First-principles data

Task: estimate the r²SCAN result for silicon(110) with a Zr<sub>5</sub>Si<sub>3</sub> overlayer, with P segregation.
Answer: interface energy 0.51 J m-2

Q: What does r²SCAN+rVV10 with HSE06 band edges give for the palladium(001)/β-NaFeO2-type magnesium silicon nitride (010) interface?
A: The electron injection barrier is 3.36 eV.